DFT results

Task: estimate the r2SCAN ΔSCF on r2SCAN+rVV10 geometries result for a surface Mo atom (bonded to 10 Mo, and to C of the adsorbate; level with the adsorbate-free surface's top heavy atom) beside intact adsorbed CF3COOH on clean (110) surface of molybdenum (adsorbed at an areal density of 0.89/nm²) (remark: its lab check passed, but had no case like this).
Answer: molybdenum 3d5/2 electron binding energy below the Fermi level after calibration against a single experimental peak 227.59 eV, binding energy offset of the molybdenum 3d5/2 photoemission peak from the substrate's own peak -0.31 eV, initial-state contribution to the substrate-referenced molybdenum 3d5/2 binding-energy shift -0.19 eV and Mo 3d5/2 core-level shift from the substrate line (final-state part only) -0.12 eV